ZnIn4P4Se (R3m) / PET-OMat-S (machine-learned potential) / cell volume per atom 26 Å^3/atom
HgPb2Sn2S5 (Cm, #8) / DFT (r2SCAN) / cell volume per atom 25 Å^3/atom
Cu2GeP2 (I-42d, #122) / DFT (r2SCAN) / lattice parameter a 6.435 angstrom / unit-cell parameter c 7.894 angstrom / ρ_calc 5.316 g/cm³ / ⟨dNN⟩ 2.289 angstrom
GaAgS2 (P3m1, #156), under uniaxial strain of -1.5% in the [11-20] direction / DFT (PBEsol) (remark: doubtful) / directionally averaged hole effective mass (harmonic mean) 0.540 m_0
Al5Fe (P-62m, #189), FM state / DFT (LDA) / magnetic moment 0.0 μB per atom
Al3AgMn2 (P4/mmm, #123), under uniaxial strain of -3% in the [001] direction / DFT (PBEsol) / computed VBM–CBM gap 0.0 eV
KH2PO3Te (Cm) / DFT (PBEsol) / electron band mass 0.60 m_0
Ir5Au (Cmmm) / CHGNet 0.3.0 (machine-learned potential) / cell volume per atom 15 Å^3/atom